Simulation summary

PBEsol on HSE06 geometries run on SiO2 on 4H-SiC(11-20), O vacancy (charge 0; 0.6 Å into the amorphous SiO2 from the interface; nearest its centre are C at 1.3 Å, Si at 1.4 Å and O at 2.3 Å) in a stack (remark: atoms' shifts narrowly missed their lab check; one small model of the interface) finished: defect-induced initial-state C 1s core-level shift for one atom 1.3 Å from the defect center = -1.00 eV, defect-induced initial-state Si 2p core-level shift for one atom 1.4 Å from the defect center = 0.50 eV, defect-induced initial-state O 1s core-level shift for one atom 2.3 Å from the defect center = 0.12 eV, defect-induced initial-state Si 2p core-level shift for one atom 2.4 Å from the defect center = -0.06 eV, defect-induced initial-state O 1s core-level shift for one atom 2.4 Å from the defect center = 0.08 eV, defect-induced initial-state O 1s binding-energy shift for one atom 2.6 Å from the defect center (lower-valued of 2 site types at that distance) = 0.04 eV